Task: estimate the MACE-MPA-0 (machine-learned potential) result for orthorhombic Fe2Co5Ge [Pbam].
Answer: modulus of rigidity (Hill average) 65.32 GPa, Young's modulus (Voigt–Reuss–Hill average) 175.7 GPa, Poisson's ratio from the Hill-averaged bulk and shear moduli 0.345, polycrystalline P-wave velocity 5.659 km/s, shear sound speed (polycrystalline) 2.752 km/s and ΘD (elastic) 407.5 K

Q: What does HSE12 give for Sr2SbBr [I41/amd]?
A: The calculated E_gap is 1.85 eV.

Task: estimate the r2SCAN result for a (001)-oriented cristobalite-type germanium dioxide surface [P4_12_12] (thickness t = 5.4 Å).
Answer: valence band maximum below the vacuum level 8.38 eV

Task: estimate the PBEsol result for a (100)-oriented tetragonal CoNbGe2 surface [P4/nmm] (thickness t = 7.4 Å).
Answer: density of states within about 0.2 eV of the Fermi energy 0.659 states/eV per atom

Q: What does r2SCAN give for indium on the aluminum site (site 1 of 2) in trigonal Ga2AlP3 [P3m1] (1-in-8 replacement) (remark: doubtful: it includes the strain energy of another functional's geometry)?
A: The ΔE_sub is 0.93 eV.

Q: What does PBEsol give for bromine on the chlorine site (1-fold site) in tetragonal potassium hexachloroniobate(IV) [P4/mnc] (1-in-24 replacement)?
A: The ΔE_sub is 0.38 eV.

Q: What does PBEsol give for indium on the calcium site in tetragonal calcium chloride [P4_2/mnm] (1-in-8 replacement)?
A: The net spin magnetization integrated over the cell is 0.924 μ_B and the maximum spin magnetic moment on a single atom is 0.345 μ_B.

Task: estimate the MS0 result for a neutral sulfur-on-selenium antisite defect (site 1 of 3) in triclinic Pb8Sn2S5Se5 [P-1] (40-site supercell, all Δμ = 0 relative to the elemental phases) (remark: doubtful: it includes the strain energy of another functional's geometry).
Answer: defect formation enthalpy ΔHf -0.04 eV

Task: estimate the PBEsol result for Ge4C [R-3m].
Answer: elastic stiffness c33 205.9 GPa, elastic stiffness c44 52.61 GPa, Poisson's ratio from the Hill-averaged bulk and shear moduli 0.253, calculated Vickers hardness (empirical relation) 7.754 GPa, polycrystalline P-wave velocity 5.321 km/s and shear sound speed (polycrystalline) 3.062 km/s

Task: estimate the PBEsol result for monoclinic MnPtS2O8 [C2/m].
Answer: maximum spin magnetic moment on a single atom 4.455 μ_B

Task: estimate the PET-MAD-S 1.6 (machine-learned potential) result for a neutral missing indium atom (site 1 of 3) in orthorhombic In5Al [Cmmm] (36-atom cell, Al-rich growth conditions).
Answer: defect formation enthalpy ΔHf 0.05 eV

Q: What does PBEsol give for Pt substituting for Co in Zr5CoPb3 [P63/mcm] (1 in 4)?
A: The density of states within about 0.4 eV of the Fermi energy is 0.872 states/eV per atom.